First-principles data

[r²SCAN] MnNiPdAl [I-4m2]: ε′(633 nm) = -2.0, ε2 at 633 nm = 12
[r²SCAN] La4CoRu [P21/c]: ε′(633 nm) = -2.7, ε2 at 633 nm = 23
[r²SCAN] YMgZn10 [Pmmm]: ε′(633 nm) = -4.6, ε2 at 633 nm = 29
[r²SCAN] MgRuRhSi [F-43m]: ε′(633 nm) = 4.9, ε2 at 633 nm = 12